formula & system & theory & remark & log10 of the uptake rate on oxidised Co over that on SiO2 (150 °C) & log10 of the uptake rate on oxidised Co over that on SiO2 (250 °C) & log10 of the uptake rate on oxidised Co over that on SiO2 (350 °C) \\
\hline
wurtzite CoO(0001) with 5.7 bridging OH per nm² (a model of cobalt's native oxide) versus amorphous SiO2 with 4.1 OH per nm² & initial uptake of HfCl4 after the inhibitor butanethiol (100 Pa; a full layer wherever it stays), precursor at 10 Pa & transition-state theory on optB88-vdW//r2SCAN+rVV10 (no better than guessing on published processes) & r2SCAN+rVV10 missed its lab check on sticking probabilities; first steps on ideal surfaces, not a film's selectivity; one patch of a glass that a learned potential made; the slab has a lower form; this approach missed its lab check on selectivity; this method nearly closes the oxide's gap; uptake on oxidised Co may be too low & -41.0 & -34.1 & -29.3 \\